Calculated properties

| crystal | symmetry | system | method | remark | result |
|---|---|---|---|---|---|
| Mg4ZnS2SeTe2 | #8 | - | DFT (r2SCAN) | - | highest zone-center phonon frequency of the computed cell 355.6 cm-1; mixing enthalpy with respect to Cm Zn5S2SeTe2 and Cm Mg5S2SeTe2 25.90 meV/atom |
| GeN | #58 | - | DFT (r2SCAN) | - | highest zone-center phonon frequency of the computed cell 869.0 cm-1 |
| Cd6TeSe5 | Cm | - | hybrid DFT (HSE06) | - | highest zone-center phonon frequency of the computed cell 189.9 cm-1; mixing enthalpy with respect to R3m CdSe and R3m CdTe 9.460 meV/atom |
| MgCd3S4 | #121 | - | PET-MAD-S 1.6 (machine-learned potential) | - | highest zone-center phonon frequency of the computed cell 341.4 cm-1 |
| ZrGa2Al3 | #115 | - | PET-OMat-S (machine-learned potential) | - | highest zone-center phonon frequency of the computed cell 320.6 cm-1 |
| potassium hexafluoroplumbate(IV) | #164 | - | HISS | - | highest zone-center phonon frequency of the computed cell 560.2 cm-1 |
| Au2CdSiS4 | #121 | - | PET-OMat-S (machine-learned potential) | - | highest zone-center phonon frequency of the computed cell 459.4 cm-1 |
| AgBiO2 | R-3m | - | MACE-MPA-0 (machine-learned potential) | - | highest zone-center phonon frequency of the computed cell 493.0 cm-1 |
| CGSe | #121 | - | DFT (r2SCAN) | - | highest zone-center phonon frequency of the computed cell 318.6 cm-1 |
| Pb4Se2TeS | Cm | - | DFT (r2SCAN) | - | highest zone-center phonon frequency of the computed cell 169.9 cm-1; mixing enthalpy with respect to C2/m Pb2SeTe and C2/m Pb2SeS 6.477 meV/atom |
| InGa2AlAs2P2 | P2 | - | DFT (PBEsol) | - | highest zone-center phonon frequency of the computed cell 401.3 cm-1; mixing enthalpy with respect to P-42m InGa2AlP4 and P-42m InGa2AlAs4 6.853 meV/atom |
| Bi2SO6 | #68 | - | DFT (PBEsol) | - | highest zone-center phonon frequency of the computed cell 1096 cm-1 |
| ZrSnS3Se | #156 | - | rVV10 | - | highest zone-center phonon frequency of the computed cell 316.2 cm-1 |
| ZrMnCo3Cu | #160 | - | DFT (r2SCAN) | doubtful | highest zone-center phonon frequency of the computed cell 354.1 cm-1; mixing enthalpy with respect to F-43m ZrCo4Cu and F-43m ZrMn4Cu -135.3 meV/atom |
| Li3RhO4 | #65 | (010) biaxial strain, ε∥ = +2%, ε⊥ = 0 | revPBE0 | - | highest zone-center phonon frequency of the computed cell 705.2 cm-1; maximum local spin moment 1.001 Bohr magnetons; energy relative to the unstrained structure 4.661 meV/atom; avg. in-plane stress (+ = tension) 3.968 GPa |
| bismuth antimonide | #160 | - | optB86b-vdW | - | highest zone-center phonon frequency of the computed cell 125.3 cm-1 |
| ilmenite-type ZnGeO3 | R-3 | - | HSE03 | - | highest zone-center phonon frequency of the computed cell 717.9 cm-1 |
| SeIBr | #1 | - | HSE06+D3(BJ) | - | highest zone-center phonon frequency of the computed cell 279.6 cm-1 |
| InGaAl2P4 | #82 | - | BLYP | - | highest zone-center phonon frequency of the computed cell 412.3 cm-1; mixing enthalpy with respect to I-42d InAlP2 and I-42d GaAlP2 8.163 meV/atom |
| Mg4Ga2AsPN8 | #6 | - | DFT (r2SCAN) | - | highest zone-center phonon frequency of the computed cell 904.8 cm-1; mixing enthalpy with respect to Pmn21 Mg2GaPN4 and Pmn21 Mg2GaAsN4 4.605 meV/atom |
| cobalt phosphosulphide | #198 | - | LDA+U | - | highest zone-center phonon frequency of the computed cell 491.1 cm-1 |
| KH2N | #8 | - | HISS+SOC | - | highest zone-center phonon frequency of the computed cell 3593 cm-1 |
| Sn5SeTe4 | #12 | - | DFT (r2SCAN) | doubtful: differences from other cells or methods may come from unequal k-meshes, smearings or other settings | highest zone-center phonon frequency of the computed cell 117.8 cm-1 |
| Al2In2N2PAs | #8 | - | PET-OMat-S (machine-learned potential) | - | highest zone-center phonon frequency of the computed cell 650.3 cm-1; mixing enthalpy with respect to Cm In4N2PAs and Cm Al4N2PAs 11.40 meV/atom |